DFT results

Task: estimate the transition-state theory on r2SCAN+rVV10 result for the reaction [C4H9S]* + Ru(EtCp)(dmpd) → dmpd* + [C4H9S]Ru(EtCp) (Ru(EtCp)(dmpd) = (2,4-dimethylpentadienyl)(ethylcyclopentadienyl)ruthenium) at a full inhibitor layer of butanethiol (bound by BuSH → C4H9S* + ½ H2; 5.7 per nm²) on clean (0001) surface of ruthenium (1.57 nm² periodic slab, gas held at 10 Pa) (remark: not checked against measurements; from a constrained structure, not a true saddle; with estimated vibrations).
Answer: log10 of the attempt frequency for reaction from the adsorbed state in s⁻¹ at 250 °C 14.0 and decadic logarithm of the rate coefficient in s⁻¹ for reaction out of the adsorbed state at 250 °C -52.7

Q: What does scalar-relativistic r2SCAN give for a free pair of neutral selenium and iridium atoms (lowest-energy state found, with respect to the isolated atoms) (remark: not checked against measurements; lacks spin-orbit coupling, which matters here)?
A: The E_int at R = 1.1 Å is 127.3 eV, the E_int at R = 1.2 Å is 77.88 eV, the E_int at R = 1.3 Å is 46.82 eV, the E_int at R = 1.4 Å is 27.21 eV, the E_int at R = 1.5 Å is 14.76 eV and the E_int at R = 1.6 Å is 6.888 eV.

Task: estimate the r²SCAN result for an O atom (bonded to 1 In and 3 Ga; 2.67 Å from the defect) at an O vacancy holding one H (charge -1; as H on metal; the missing O was bonded to 3 Ga; nearest metals Ga at 1.6 Å, In at 1.8 Å, Ga at 2.1 Å, Ga at 3.1 Å and Ga at 3.4 Å) in amorphous oxide of In and Ga in the atomic ratio 1:5 (remark: such values missed their lab check; a learned potential made the glass; metals trap two of the electrons, and in HSE06 such forms are almost never as stable as charge +1).
Answer: ¹⁷O QCC (C_Q) 2.22 MHz and EFG asymmetry parameter η 0.64

Task: estimate the r²SCAN result for interstitial Si in β-trisilicon tetranitride (charge -1, Cs symmetry, atom: the defect's Si, with 1 N and 2 Si as neighbours).
Answer: largest eigenvalue of the on-site force-constant matrix (all other atoms held fixed) 16.1 eV/Å², middle eigenvalue of the on-site force-constant matrix with all other atoms held fixed 10.2 eV/Å² and lowest eigenvalue of the single-atom Hessian (all other atoms frozen) 2.98 eV/Å²

Q: What does transition-state theory on rev-vdW-DF2//r2SCAN+rVV10 give for the reaction N-H* + MoF6 → N-MoF5* + HF on a-Si2N2O with mixed termination (1.7 NH2 + 3.4 OH + 3.4 NH per nm²) (1.18 nm² periodic slab, gas held at 10 Pa) (remark: this method missed its lab check on sticking probabilities; includes a surface proton's move; its edge-sharing tetrahedra may be unusually reactive; one patch of a glass that a learned potential made; other bonds change too; the adsorbed by-product has given its proton to another atom; the slab has a lower form; with estimated vibrations)?
A: The log10 of the net rate per site in s⁻¹ at 150 °C, for this reaction in the absence of competing ones is -2.4, the log10 of the net rate per site in s⁻¹ at 250 °C, for this reaction in the absence of competing ones is -2.2, the log10 of the net rate per site in s⁻¹ at 350 °C, for this reaction in the absence of competing ones is -2.1 and the log10 of the net rate per site in s⁻¹ at 450 °C, for this reaction in the absence of competing ones is -2.0.

Q: What does ωB97M-V without VV10//ωB97X-D3(BJ) give for gaseous SiCl3(SH) (name: trichloro(sulfanyl)silane)?
A: The permanent dipole moment (PDM) is 1.02 D.

Task: estimate the scalar-relativistic r2SCAN result for an isolated pair of neutral Mn and In atoms (lowest electronic state found, the interaction energy over the bare nuclei's repulsion) (remark: not checked against measurements).
Answer: φ(r = 0.7 Å) 0.0236, φ(r = 0.8 Å) 0.0163, φ(r = 0.9 Å) 0.0117, φ(r = 1 Å) 0.00858, φ(r = 1.1 Å) 0.00627 and φ(r = 1.2 Å) 0.00457

Task: estimate the HSE06 on r2SCAN geometries result for GaAs (F-43m) with N on 6.25% of the As sites (1.4×10²¹ cm⁻³) (periodic array of neutral dopants, at the undoped r2SCAN lattice, no spin-orbit coupling) (remark: this method missed its lab check).
Answer: theoretical change in the gap between the host-like VBM and CBM on doping -0.674 eV